Calculated properties

According to optB88-vdW on rev-vdW-DF2 geometries, an ordered monolayer of the thiol C18H38S (R-SH → RS* + H*, R = octadecyl, H* on a surface anion) on bare MgO(100) (3.79 molecules per nm², 1 per cell) (remark: this kind of calculation missed its lab check; such changes were mostly too negative; protons moved, so the layer isn't quite the equation's product) has a work function shift ΔΦ on coating (vacuum-level step, excluding band bending) of -0.97 eV.